CaMg4Au2 (P42/mnm)
functional: DFT (r2SCAN)
average Ca Bader charge: 1.44 e
average Mg Bader charge: 1.30 e
average Au Bader charge: -3.33 e

V3(P2O7)2 (P21/c)
functional: hybrid DFT (HSE06)
theoretical minimum direct band gap: 0.56 eV